[GGA-PBEsol] Cu2GeSTe2 in P3m1, trigonal, using the Sn2GeSTe2 cell parameters: density of states within about 0.2 eV of the Fermi level = 0.992 states/eV per atom